Simulation summary

When orthorhombic Cl1 N1 Zn2 [Pna2_1] is calculated with r²SCAN+rVV10, the net moment is 0.00 μB/atom.
We ran r²SCAN on triclinic thallium mercury rhodium fluoride (TlHg2RhF6) [P-1] and found that its net moment is 0.00 μB/atom.
We ran GGA-PBEsol on cubic intermetallic PtCu2Bi [F-43m] and found that its net moment is 0.00 μB/atom.
When SrSn2As2 [R-3m] is calculated with r²SCAN, the net moment is 0.00 μB/atom.